Calculations on LaTiIr2Ga (I-4m2) with PET-MAD-S 1.6 (machine-learned potential) yield a bulk modulus of 127 GPa.
Calculations on Y2Cu3Al (Cm, #8) with MACE-MPA-0 (machine-learned potential) yield a bulk modulus of 73 GPa.
Calculations on chalcopyrite ZnSiN2 with DFT-PBEsol yield a bulk modulus of 212 GPa.
Calculations on IBrCl2 (P-1) with MACE-MPA-0+D3(BJ) (machine-learned potential) (remark: doubtful: it relaxed to a cell whose proportions differ from the given one's by over 8%) yield a bulk modulus of 8 GPa.
Calculations on KNa2AuSe2 (Pnnm, #58) with DFT-HSE06 yield a bulk modulus of 20 GPa.
Calculations on ordered CdSnAs0.5Sb1.5 (C2, #5) with GAM yield a bulk modulus of 32 GPa.
Calculations on Na2Cd2F4BrCl (I4mm) with DFT-PBEsol yield a bulk modulus of 32 GPa.
With EAM (force field), we obtain for Ti3Mo5 (Cmmm, #65) a bulk modulus of 193 GPa.